Task: estimate the r²SCAN result for the (010) face of TiTa5 (P21/m) (9.2 Å film).
Answer: DOS within ~0.2 eV of E_F 1.409 states/eV per atom

Task: estimate the r2SCAN+D3(BJ)-ATM result for Bi substituting for Sn in CdGa2SnO6 (C2/c) (1 in 4).
Answer: total spin moment per cell 0.976 μB and maximum site-projected spin moment 0.207 μB

Q: What does GGA-PBEsol give for Sc3ZrO6 (P21/m)?
A: The DOS within ~0.4 eV of E_F is 0.120 states/eV per atom.

Q: What does GGA-PBEsol give for Cd2Hg2SSe3 (P3m1)?
A: The B_0 is 53 GPa.

Task: estimate the r²SCAN result for Sc4Ni3PtCu4Sn4 (P-43m) (remark: doubtful).
Answer: optical constant n at 589 nm 2.870

Q: What does SG4 give for a lead-for-magnesium substitution (site 1 of 5) in Mg15Y (P-6m2) (1 in 45)?
A: The DOS within ~0.4 eV of E_F is 0.495 states/eV per atom.

Q: What does HSE give for the (11-20) face of SrPtTeO6 (P312) (5.2 Å film)?
A: The electron affinity (EA) is 5.6 eV.

Task: estimate the r2SCAN+SOC result for a neutral vacancy on the tin sublattice in RuZnSn4 (I4/mcm) (24-atom cell).
Answer: DOS within ~0.4 eV of E_F 0.279 states/eV per atom

Task: estimate the HSE result for HgZn3Te4 (Pmm2).
Answer: calculated band gap E_g 1.4 eV

Task: estimate the HSE result for Zn2WCu12 (C2/m).
Answer: calculated band gap E_g 0.0 eV

Q: What does BLYP give for Cu8In (Immm) (remark: doubtful: it includes the strain energy of another functional's geometry)?
A: The enthalpy of formation is 0.1 eV per atom.

Task: estimate the HSE result for the (001) face of HfPtPd2 (Cmcm) (4.6 Å film).
Answer: work function φ 4.9 eV

Q: What does DFT-LDA give for a neutral vacancy on the calcium sublattice in CaAl2Si2 (P63/mmc) (30-atom cell)?
A: The DOS within ~0.4 eV of E_F is 0.267 states/eV per atom.

Q: What does PET-OMat-S (machine-learned potential) give for ZrTiNb2Si8 (C222)?
A: The enthalpy of formation is -0.5 eV per atom.

Task: estimate the SOGGA result for the (100) face of RbMgAgTe2 (I-4m2) (9.0 Å film) (remark: doubtful: the cells may differ in a second way, such as a distortion that only some of them made, so their differences needn't come from the stated change).
Answer: E_surf 0.4 J m-2

Q: What does HISS give for the (010) face of K2BaCd2Te4 (C2/m) (9.2 Å film)?
A: The electron affinity (EA) is 2.7 eV.